With HSE06, we obtain for the vacancy-F pair (V(Si)–F(i)) in 4H-silicon carbide (No. 186) (4H polytype, charge 0, spin 3/2, on the hexagonal site of Si, about Cs symmetry, nucleus: C with 4 Si at 1.87 to 1.90 Å, 2.87 Å from the atom with the most spin, mean of 2 alike) (remark: a state with opposed spins is lower; not HSE06's ground state) a principal ¹³C hyperfine value (smallest in size) of 5.68 MHz, a principal ¹³C hyperfine value (middle in size) of 5.78 MHz, a principal ¹³C hyperfine value (largest in size) of 10.1 MHz and a core-polarization part of the isotropic ¹³C hyperfine coupling of -1.33 MHz.
Calculations on a H interstitial defect (H(i)) in diamond (carbon) (charge 0, spin 1/2, about D3d symmetry, nucleus: C with 4 C at 1.54 to 1.56 Å, 2.53 Å from the atom with the most spin, mean of 12 alike) with HSE06 yield a principal ¹³C hyperfine value (smallest in size) of 5.01 MHz, a principal ¹³C hyperfine value (middle in size) of 5.15 MHz, a principal ¹³C hyperfine value (largest in size) of 7.49 MHz and a core-polarization part of the isotropic ¹³C hyperfine coupling of -0.38 MHz.
With HSE06, we obtain for the C-C pair (C(O)–C(O)) in monoclinic hafnium oxide (No. 14) (charge +1, spin 1/2, on the O site with 3 Hf at a mean 2.08 Å and the O site with 3 Hf at a mean 2.08 Å, about C1 symmetry, nucleus: C with 1 C at 1.30 Å and 3 Hf at 2.29 to 2.62 Å, part of the defect and with the most spin) a principal ¹³C hyperfine value (smallest in size) of -19.8 MHz, a principal ¹³C hyperfine value (middle in size) of -23.0 MHz, a principal ¹³C hyperfine value (largest in size) of 46.0 MHz and a core-polarization part of the isotropic ¹³C hyperfine coupling of -22.8 MHz.
Calculations on the Zn-C pair (Zn(Si)–C(i)) in diamond cubic silicon (No. 227) (charge -1, spin 1/2, about C2v symmetry, nucleus: C with 2 Si at 1.79 to 1.80 Å and 1 Zn at 1.94 Å, part of the defect and with the most spin) with HSE06 (remark: a lower, rearranged state exists) yield a principal ¹³C hyperfine value (smallest in size) of 6.84 MHz, a principal ¹³C hyperfine value (middle in size) of 10.9 MHz, a principal ¹³C hyperfine value (largest in size) of 159 MHz and a core-polarization part of the isotropic ¹³C hyperfine coupling of -61.0 MHz.
Calculations on the C-Sn pair (C(Si)–Sn(Si)) in α-quartz silica (charge +1, spin 1/2, about C1 symmetry, nucleus: C with 3 O at 1.26 to 1.29 Å, part of the defect, 2.53 Å from the atom with the most spin) with HSE06 yield a principal ¹³C hyperfine value (smallest in size) of -0.82 MHz, a principal ¹³C hyperfine value (middle in size) of -1.02 MHz, a principal ¹³C hyperfine value (largest in size) of 2.08 MHz and a core-polarization part of the isotropic ¹³C hyperfine coupling of 0.00 MHz.
Calculations on a C interstitial defect (C(i)) in zinc-blende gallium arsenide (charge +1, spin 1/2, about C2v symmetry, nucleus: C with 1 Ga at 1.90 Å and 2 As at 1.92 Å, part of the defect and with the most spin) with HSE06 yield a principal ¹³C hyperfine value (smallest in size) of 42.8 MHz, a principal ¹³C hyperfine value (middle in size) of 44.1 MHz, a principal ¹³C hyperfine value (largest in size) of 227 MHz and a core-polarization part of the isotropic ¹³C hyperfine coupling of -73.3 MHz.
Calculations on the C-N pair (C(O)–N(O)) in beta-gallium oxide (No. 12) (charge 0, spin 1/2, on the O site with 3 Ga at a mean 1.87 Å and the O site with 3 Ga at a mean 1.87 Å, about Cs symmetry, nucleus: C with 1 N at 1.43 Å and 3 Ga at 2.01 to 2.06 Å, part of the defect and with the most spin) with HSE06 (remark: this charge is never the stable one) yield a principal ¹³C hyperfine value (smallest in size) of -7.32 MHz, a principal ¹³C hyperfine value (middle in size) of -9.55 MHz, a principal ¹³C hyperfine value (largest in size) of 138 MHz and a core-polarization part of the isotropic ¹³C hyperfine coupling of -55.4 MHz.